DFT results

Compound  Case  Theory  Calculated smallest direct gap [eV]
CaCl2  sheet, two layers, turned 180°, Cl over Cl  r2SCAN+D3(BJ)  6.463